First-principles data

We ran LDA on the hafnium aluminum nitride Hf7AlN2 (Fm-3m, #225) and found that its Poisson's ratio (Hill average) is 0.298, its longitudinal speed of sound in a polycrystal is 4.695 km/s, its transverse speed of sound in a polycrystal is 2.519 km/s and its elastic Debye temperature is 327.1 K.

We ran r²SCAN on CrInTe4 (P2/m) (-1.5% uniaxial strain along [010]) and found that its magnetic moment is 0.00 μB/atom.

We ran GGA-PBEsol on ordered InAs0.875Sb0.125 (R3, #146) (uniaxial strain ε = -3% along [11-20]) and found that its computed band gap is 0.00 eV.

We ran N12 on Pd6InSb (P4/mmm) and found that its volume is 15.9 Å³/atom.

We ran PET-OMAD-S (machine-learned potential) on TiSb3P (Pm) (+1% uniaxial strain along [010]) and found that its volume is 23.3 Å³/atom.

We ran r2SCAN+rVV10 on BN (P-6m2) (remark: doubtful) and found that its hole mass (harmonic mean over directions) is 0.943 m_e.

We ran GGA-PBEsol on Zn3Pt2Ga4 intermetallic (C2/m, #12) and found that its formation energy is -0.30 eV/atom.

We ran r²SCAN on NbW2Mo3Co7 intermetallic (R3m, #160) (-1.2% (0001) biaxial strain) and found that its magnetic moment is 0.77 μB/atom.

We ran rVV10 on C8H2F4Se4 (C2/m, #12) (pressurized to 4.5 GPa) (remark: doubtful) and found that its hole mass (harmonic mean over directions) is 2.582 m_e.

We ran r²SCAN on CaO6Br2 (C2/c) and found that its computed band gap is 4.44 eV.

When the barium copper bismuth arsenide Ba2Cu2BiAs (P-6m2, #187) (P-6m2-type order, 50% pairs of dissimilar atoms) is calculated with SOGGA (remark: doubtful: it includes the strain energy of another functional's geometry), the formation energy is -0.61 eV/atom.

When the rubidium potassium sodium arsenide RbKNaAs (P6_3mc, #186) is calculated with SevenNet-l3i5 (machine-learned potential), the bulk modulus is 14 GPa.